Simulation summary

Calculations on a freestanding (110)-oriented rutile TiO2 (P42/mnm) film 6 cation layers thick (2×1 cell, bare, doped with 1 Hf for Ti per 38 Å² cell, dopants in the second cation layer) with r²SCAN+rVV10 (remark: this method missed its lab check) yield a segregation energy from the film's middle (negative if favorable) of -0.039 eV per Hf.